Ti₂GaN MAX phase
functional: AM05
near-Fermi-level density of states (DOS, window half-width ≈ 0.4 eV): 0.426 states/eV per atom